- MoNb₂Sb (Ama2): r2SCAN meta-GGA energy of formation -0.3 eV per atom
- MgY₃ (P4/mmm): r2SCAN meta-GGA energy of formation 0.0 eV per atom
- Ag₃CuO₈Pd₃ (C2/m): r2SCAN+U energy of formation -0.5 eV per atom
- InNb₁₄Ta (P4/mmm): r2SCAN meta-GGA energy of formation 0.0 eV per atom
- U4PS3 (R-3m): r2SCAN meta-GGA energy of formation -1.7 eV per atom
- Ba6Bi2P (P21/c): r2SCAN+rVV10 energy of formation -1.0 eV per atom
- Bi₃In₅ (Cmmm): r2SCAN+rVV10 energy of formation 0.1 eV per atom
- Cu₃Ge₄SnSr₂ (P4̄m2): r2SCAN meta-GGA energy of formation -0.3 eV per atom
- AlMg₁₁Sr (C2/m): r2SCAN meta-GGA energy of formation 0.0 eV per atom
- Mo₅Ta₄Ti (P4/mmm): r2SCAN meta-GGA energy of formation -0.2 eV per atom
- Cl₈H₂NaNp (P1̄): r2SCAN+rVV10 energy of formation -1.5 eV per atom
- AsSb₃Sc₄ (Cmmm): r2SCAN meta-GGA energy of formation -1.2 eV per atom
- Au₃Bi (R3̄m): r2SCAN meta-GGA energy of formation 0.1 eV per atom
- IrZn₂ (Pnma): r2SCAN meta-GGA energy of formation -0.3 eV per atom
- Ni₃Sb₅Te (P2/m): r2SCAN meta-GGA energy of formation -0.2 eV per atom
- AlO₇RbSe₂ (R3̄m): r2SCAN meta-GGA energy of formation -1.6 eV per atom
- Cr₆NbV₅ (Immm): r2SCAN meta-GGA energy of formation 0.1 eV per atom
- Cl₆KLiSe (P312): r2SCAN+rVV10 energy of formation -1.2 eV per atom
- CuNb₂Se₆ (C2/m): r2SCAN+rVV10 energy of formation -0.7 eV per atom
- La₃SrZn₄ (P4/mmm): r2SCAN meta-GGA energy of formation -0.3 eV per atom
- Br₆PuRa (R3̄): r2SCAN+rVV10 energy of formation -1.9 eV per atom
- BaNdMn2O6 (P4/mmm): r2SCAN+U energy of formation -2.7 eV per atom
- CdF₇K₃ (Cm): r2SCAN meta-GGA energy of formation -2.3 eV per atom
- O₈P₂SnSr (C2/m): r2SCAN meta-GGA energy of formation -2.6 eV per atom